We ran WC on a neutral C interstitial in SiC (Imm2) (under -3% of biaxial strain in the (110) plane, 32-atom cell) (remark: doubtful: the moment doesn't fit the electron count, so bands are partly filled on this k-mesh) and found that its M_tot per cell is 1.47 Bohr magnetons and its highest spin magnetic moment among all atomic sites is 0.358 Bohr magnetons.

When chromium substituting for germanium in GeSe2 (P-3m1) (on 1 of 9 sublattice sites) is calculated with rev-vdW-DF2, the M_tot per cell is 2.388 Bohr magnetons and the highest spin magnetic moment among all atomic sites is 2.417 Bohr magnetons.